According to scalar-relativistic r²SCAN, an isolated neutral Mg–Co atom pair (head-on approach along the lowest potential curve found, at the stated c.m. energy) (remark: not checked against measurements) has an apsis of the collision at 300 eV of 0.642 Å, an apsis of the collision at 1000 eV of 0.4298 Å and an apsis of the collision at 3000 eV of 0.2841 Å.
According to scalar-relativistic r²SCAN, an isolated neutral Fe–Rb atom pair (head-on approach along the lowest potential curve found, at the stated c.m. energy) (remark: not checked against measurements) has an apsis of the collision at 1000 eV of 0.578 Å and an apsis of the collision at 3000 eV of 0.3998 Å.